DFT results

When a neutral C interstitial in BaPd2P (I41/amd) (32-atom cell, from the pure elements) is calculated with SevenNet-0 (machine-learned potential), the energy of formation is 1.77 eV.